When tetragonal NaTlGa2Te4 (#97) is calculated with r²SCAN, the bulk modulus is 25 GPa. When monoclinic Ni2PAsS2 (#4) is calculated with PET-OMat-S (machine-learned potential), the bulk modulus is 106 GPa. When In4P2AsSb (Cm) is calculated with PET-OMAD-S (machine-learned potential), the bulk modulus is 54 GPa. We ran PBE+D3(BJ) on cubic SnS2 (#227) and found that its bulk modulus is 42 GPa. When SnS2 (P-3m1) is measured, the bulk modulus is 27.9 GPa. We ran LDA on trigonal Hg3Zn3STe5 (#156) and found that its bulk modulus is 52 GPa. We ran MACE-MPA-0 (machine-learned potential) on rhombohedral ScInAl2O6 (#146) and found that its bulk modulus is 190 GPa. When tetragonal NbWCr2N2 (#129) is calculated with PBE, the bulk modulus is 300 GPa. We ran MACE-MPA-0 (machine-learned potential) on orthorhombic PdNiGeSi (#31) and found that its bulk modulus is 138 GPa. We ran PET-MAD-S 1.6 (machine-learned potential) on monoclinic ZrTiGe2Si2 (#5) and found that its bulk modulus is 111 GPa. We ran PET-OMat-S (machine-learned potential) on cubic Ti (#225) and found that its bulk modulus is 86 GPa. Experimentally, Ti (phase not stated) has a bulk modulus of 109.5 GPa (80 K). We ran MACE-MPA-0 (machine-learned potential) on monoclinic HfSiN2O (#8) and found that its bulk modulus is 96 GPa. We ran PET-OMAD-S (machine-learned potential) on B2 CsCl and found that its bulk modulus is 18 GPa. As measured, it has a bulk modulus of 18.2 GPa (isothermal, zero pressure). When bcc Fe (#229) is calculated with optB88-vdW, the bulk modulus is 216 GPa. Experimentally, Fe (Im-3m) has a bulk modulus of 168 GPa (bcc). We ran PBEsol on cubic Na5Ag3Se4 (#215) and found that its bulk modulus is 42 GPa. When monoclinic InSb3SeTe5 (#6) is calculated with SevenNet-0+D3(BJ) (machine-learned potential), the bulk modulus is 43 GPa. We ran PET-OMat-S (machine-learned potential) on trigonal Sn2SiGe3 (#156) and found that its bulk modulus is 51 GPa. When orthorhombic MoSeTe (#31) is calculated with PET-MAD-S 1.6+D3(BJ) (machine-learned potential), the bulk modulus is 34 GPa. When tetragonal TiRuRhAl (#99) is calculated with r²SCAN (remark: doubtful: differences from other cells or methods may come from unequal k-meshes, smearings or other settings), the bulk modulus is 220 GPa. We ran PBE+D3(BJ) on Hf3SSe5 (Cm) and found that its bulk modulus is 36 GPa. We ran PET-OMat-S (machine-learned potential) on La2Ni3PdZn3Ge3 (P3m1) and found that its bulk modulus is 94 GPa. We ran PBEsol on rhombohedral BaSr2Pt3Sb3 (#155) and found that its bulk modulus is 67 GPa. When orthorhombic Al5P3As2 (#44) is calculated with PET-OMat-S (machine-learned potential), the bulk modulus is 76 GPa. We ran MACE-MPA-0+D3(BJ) (machine-learned potential) on cubic Sr2ZrPbO6 (#225) and found that its bulk modulus is 142 GPa. When monoclinic Tl3Al2GaSe5Te (#8) is calculated with PBE+D3(BJ), the bulk modulus is 26 GPa.